| Compound | Symmetry | Case | Theory | Remark | Result |
|---|---|---|---|---|---|
| triclinic mercury beryllium iodide (HgBe₅I₁₂) | P1 | - | Boltzmann equation in the hybrid HSE06 | - | proportion of lattice thermal conductivity due to interband phonon tunnelling at 300 K (Boltzmann transport, HSE06) 41.00 %; ratio of maximum to minimum directional lattice thermal conductivity at 300 K from the Boltzmann transport equation with HSE06 2.26; min. principal κ_L (300 K, BTE, HSE06) 0.13 W/m·K; phonon ⟨Γ/ω⟩ at 300 K (HSE06, BTE) 5.00 %; HSE06 lattice thermal conductivity κ_lat at 300 K, averaged over x, y and z 0.22 W/m·K |
| hexagonal Hf₂Ta₂C₂AsP | P6₃mc | - | DFT (r2SCAN) | - | formation enthalpy -0.99 eV atom⁻¹ |
| tetragonal beryllium dibromide | P4₂/nmc | temperature: 300 | r²SCAN+rVV10 | - | highest directional κ_L at 300 K (r2SCAN+vdW) 16.8 W/m·K; mean κ_lat at 300 K with no phonon–isotope scattering (r2SCAN phonon BTE) 11.73 W/m·K; r2SCAN BTE 4ph share of heat-carrying phonon scattering at T = 300 K 11.0 %; phonon mean-free-path at a normalised accumulated thermal conductivity of 0.5 at 300 K (Peierls–Boltzmann equation, r²SCAN) 23.9 nm; κ_L along a at 300 K (BTE, r2SCAN) 16.84 W/m·K; component of the lattice thermal conductivity tensor along b at 300 K (DFT-r2SCAN, BTE) 16.84 W/m·K |
| monoclinic palladium gold oxide (Pd₅Au₂O₈) | P2₁/c | (110) slab | DFT-PBEsol | - | E_surf 1.01 J m⁻² |
| monoclinic LaTa₂O₅N | P2₁ | - | DFT (r2SCAN) | - | total magnetic moment per atom 0.00 μB per atom |
| BaCu2SnSe4 | Ama2 | - | r²SCAN+rVV10 | - | total magnetic moment per atom 0.00 μB per atom |
| triclinic cesium palladium tantalum fluoride (Cs₆PdTa₄F₂₈) | P-1 | - | r²SCAN+rVV10 | - | B_0 19 GPa |
| Sc4Ga2O9 | Cmc21 | - | hybrid DFT (HSE06) | - | V/N 11.2 Å³/atom |
| monoclinic Ag₂AsS₃ | Cm | - | at 0 K, r²SCAN | - | max. clamped EO coefficient r_ij 7.04 pm/V; highest clamped EO figure of merit n³r 152.9 pm/V; best-direction ratio of clamped n³r to the dielectric constant along the field 11.47 pm/V |
| Al2Ge2O7 | P2/m | temperature: 300 | Boltzmann equation in the hybrid HSE06 | - | min. principal κ_L (300 K, BTE, HSE06) 9.35 W/m·K; ratio of maximum to minimum directional lattice thermal conductivity at 300 K from the Boltzmann transport equation with HSE06 3.49; phonon ⟨Γ/ω⟩ at 300 K (HSE06, BTE) 0.86 %; proportion of lattice thermal conductivity due to interband phonon tunnelling at 300 K (Boltzmann transport, HSE06) 4.71 % |
| BaAg2Sn2 | I4/mmm | (103) surface | DFT (r2SCAN) | - | E_surf 0.58 J m⁻² |
| triclinic CsZrTiNbO₇ | P-1 | - | r²SCANh | - | V/N 16.6 Å³/atom |
| LiRu7Rh4 | P3m1 | - | DFT-PBEsol | - | density 11.65 g/cc; energy above the convex hull of competing phases 31 meV/atom; density of states at the Fermi level 0.90 per eV per atom |
| B2 IrAl | Pm-3m | - | DFT (r2SCAN) | - | signed spin polarisation of the current (majority +, minority −) 0.00 %; smallest unscreened plasma frequency for any polarisation direction 4.38 eV; largest principal value of the plasma frequency tensor 4.38 eV; product of bulk resistivity and electron mean free path 23.9 10⁻¹⁶ Ω m²; minimum ρλ over the transport axes 23.9 10⁻¹⁶ Ω m²; ρ_0λ along the worst transport axis 23.9 10⁻¹⁶ Ω m² |
| rhombohedral ScHf₂B₂N₂ | R-3m | spin-orbit: if heavy | Ziman's formula (on r²SCAN's electron-phonon coupling, with PBEsol's spin-orbit correction) | - | temperature coefficient of the phonon-limited resistivity at 300 K (r2SCAN, with any spin-orbit correction) 0.478 % per K |
| delafossite CuCoO₂ | - | temperature: 300 | r²SCAN+U | - | κ_L along c at 300 K (r2SCAN+U, phonon BTE) 106.55 W/m·K |
| cubic W₃Mo intermetallic | Fm-3m | (211) slab | DFT (r2SCAN) | - | work function Φ 4.23 eV |
| monoclinic nickel(II) chlorate | P2₁ | temperature: 300 | hybrid DFT (HSE06) | - | HSE06-BTE ratio of four-phonon to total scattering for heat-conducting modes at T = 300 K 44.9 %; phonon MFP at 50% of cumulative κ_L at 300 K from the HSE06 Boltzmann transport equation 14.7 nm |
| hexagonal potassium niobium sulfide (KNbS₂) | P6₃/mmc | - | DFT (r2SCAN) | - | density 4.05 g/cc; energy above the convex hull of competing phases -9 meV/atom; energy of cohesion 4.70 eV atom⁻¹ |
| monoclinic Na₃CaFe₂(PO₄)₃ | C2/m | - | r²SCAN+U | - | calculated band gap 3.37 eV |
| orthorhombic barium tantalum oxide (Ba₂Ta₂O₇) | Cmcm | - | r²SCAN, of the electrons alone, at long wavelengths | - | refractive index anisotropy (Δn) 0.117; real part of the refractive index 2.078 |
| Si11As4 | F-43m | - | r²SCANh | - | formation enthalpy -0.03 eV atom⁻¹ |
| MgInAlS4 | P2/m | - | r²SCAN+rVV10 | - | B_0 41 GPa |
| tetragonal LiFe₃AlSi₃N₈ | P-4 | - | DFT (r2SCAN) | the magnetic order is undecided | maximum atomic magnetic moment μ_max 3.27 Bohr magnetons; spontaneous magnetization 0.28 T; Fermi-level spin polarization magnitude 100 %; energy gain of the FM state over the most stable alternative spin configuration -396 meV per magnetic atom |